Computed values

tetragonal Mg<sub>2</sub>YSi<sub>2</sub> (I4/mmm, no. 139) by PBEsol => electronic density of states near the Fermi level (within about 0.4 eV) 0.408 states/eV per atom
ZrPdPtGe2 (I-4m2) by PBEsol => electronic density of states near the Fermi level (within about 0.4 eV) 0.576 states/eV per atom
monoclinic TaNbS (P2<sub>1</sub>/m, no. 11), superlattice period 2 + 2 by LDA => electronic density of states near the Fermi level (within about 0.4 eV) 0.566 states/eV per atom
orthorhombic ZrCr<sub>2</sub>Se (Cmcm, no. 63) by r2SCAN (remark: not the ground state; doubtful) => electronic density of states near the Fermi level (within about 0.4 eV) 0.693 states/eV per atom
IrPtAl2 (Fm-3m), 1 + 1 superlattice by SCAN => electronic density of states near the Fermi level (within about 0.4 eV) 0.507 states/eV per atom
tetragonal Zr<sub>8</sub>Co<sub>2</sub>IrPt (P42<sub>1</sub>2, no. 90), superlattice period 2 + 2 by r2SCAN => electronic density of states near the Fermi level (within about 0.4 eV) 1.137 states/eV per atom
Li4CaPbP2H2 (Amm2), 1 + 1 superlattice by r2SCAN-L => electronic density of states near the Fermi level (within about 0.4 eV) 0.074 states/eV per atom
hexagonal Fe<sub>2</sub>CoPt (P-6m2, no. 187) by r2SCAN => electronic density of states near the Fermi level (within about 0.4 eV) 0.772 states/eV per atom, spin polarization near the Fermi level -61.02 %, maximum local spin moment 3.105 Bohr magnetons
tetragonal ZnPbBi<sub>2</sub> (P4/mmm, no. 123) by HSE06 => electronic density of states near the Fermi level (within about 0.4 eV) 0.455 states/eV per atom
trigonal LiYCu<sub>2</sub>P<sub>2</sub> (P-3m1, no. 164) by HSE06 => electronic density of states near the Fermi level (within about 0.4 eV) 0.042 states/eV per atom
Zr2PdAuGa2 (P-3m1), 2 + 2 superlattice by LDA => electronic density of states near the Fermi level (within about 0.4 eV) 0.530 states/eV per atom
tetragonal IrRh<sub>2</sub>Ga<sub>3</sub> (P4/mmm, no. 123) by LDA => electronic density of states near the Fermi level (within about 0.4 eV) 0.422 states/eV per atom